Calculated properties

Calculations on delafossite LaCuO2 [R-3m] with r2SCAN+rVV10 yield a theoretical density of 5.43 g/cc, a ΔE vs. competing phases of 56 meV per atom and a cohesive energy (E_coh) of 6.02 eV/atom.

With r²SCAN, we obtain for RaRu2O6 [Fd-3m] a theoretical density of 6.87 g/cc, a ΔE vs. competing phases of 49 meV per atom and a cohesive energy (E_coh) of 5.04 eV/atom.

With r2SCAN+U, we obtain for LiMn2FeO4 [I-4] a theoretical density of 4.07 g/cc and a ΔE vs. competing phases of 11 meV per atom.

With r2SCAN+rVV10, we obtain for CsAgHgO2 [C2/c] (spin-restricted) a theoretical density of 7.02 g/cc and a cohesive energy (E_coh) of 2.85 eV/atom.

Calculations on RbNaV2O6 [C2/c] with r²SCAN yield a theoretical density of 3.26 g/cc, a ΔE vs. competing phases of -5 meV per atom and a cohesive energy (E_coh) of 5.35 eV/atom.

With GGA-PBE, we obtain for Ta2WGeC [Cmcm] a theoretical density of 14.39 g/cc, a ΔE vs. competing phases of 88 meV per atom, a cohesive energy (E_coh) of 7.56 eV/atom and a density of states at the Fermi energy of 0.54 per eV per atom.

Calculations on Na7Sb6S13 [C2/m] with r2SCAN+rVV10 yield a theoretical density of 3.76 g/cc, a ΔE vs. competing phases of 52 meV per atom, a cohesive energy (E_coh) of 3.27 eV/atom and a density of states at the Fermi energy of 0.27 per eV per atom.

Calculations on MgPtSn [F-43m] with r²SCAN yield a theoretical density of 8.99 g/cc, a ΔE vs. competing phases of -35 meV per atom, a cohesive energy (E_coh) of 4.28 eV/atom and a density of states at the Fermi energy of 0.41 per eV per atom.